DFT results

Crystal & Space group & System & Theory & Remark & Result \\
\hline
hexagonal SrAgBi (10-11) & P63/mmc, No. 194 & - & r2SCAN+rVV10 & - & ionization potential (IP) 2.92 eV \\
cubic aluminum phosphide & - & - & HSE06+D3 & - & magnetic moment per atom 0.00 μ_B/atom \\
L12 Pt3Sn (211) & Pm-3m, No. 221 & - & r²SCAN & - & surface energy per unit area 1.57 J m⁻² \\
Ag40Au15Al & P1 & - & r²SCAN & - & density ρ 12.48 g/cm³; ΔE vs. competing phases 21 meV/atom; atomisation energy per atom 3.08 eV atom⁻¹; density of states at the Fermi level 0.26 per eV per atom \\
hexagonal EuGaSi & P-6m2, No. 187 & - & r²SCAN & - & compression modulus 65 GPa \\
Ba2AlSi & Amm2 & (001) surface & r²SCAN & on the second side of (001), N next to Ba, H to Si & energy of dissociatively adsorbed NH3 with adjacent fragments, using the r²SCAN functional -1.01 eV \\
orthorhombic Co3Pt5 & Cmmm, No. 65 & copper interstitial & r²SCAN & - & ΔM_tot of the cell on adding one Cu atom -0.08 μ_B \\
BaRu2O8 & C2/m & - & r²SCAN & - & relative mass loss Δm/m0 for the first O2 release step 6.8 % \\